First-principles data

At the DFT-PBEsol level, Yb3GdCu8 (P-4m2) (remark: 4f moments left out) shows a net magnetic moment μ of 0.6 μB per atom.